Compound & Space group & System & Theory & Result \\
\hline
rhombohedral TiBaO3 & - & +1% biaxial strain in the (0001) plane & PBE & lattice strain perpendicular to the (0001) planes -0.230 % \\
ZnIr & Pm-3m & - & PET-OMat-S (machine-learned potential) & volume 14.0 Å3/atom \\
ordered Ge1.5Si1.5N4 & Pm, no. 6 & -0.5% uniaxial strain along [001] & r2SCAN & theoretical Eg 3.74 eV \\
CrInScO5 & Cmc21, no. 36 & - & PBE+U & magnetic moment per atom 0.25 μB per atom \\